formula; symmetry; system; theory; remark; result
ScRhSi3; Cmmm; -; DFT-PBEsol; -; DOS near E_F (about ±0.4 eV) 0.450 states/eV per atom
orthorhombic Ni4AuZn3; Pmma, no. 51; -; HISS; -; DOS near E_F (about ±0.4 eV) 0.288 states/eV per atom
TaMn2Ge; Fm-3m; (110) surface, 8.3 Å film; DFT-PBEsol; -; theoretical band gap 0.00 eV
rhombohedral Mg2CrCo3S8; R-3m, no. 166; Zn at the Co position, 1 in 6; HISS; "not the ground state; doubtful"; theoretical largest energy gap near the Fermi level 1.656 eV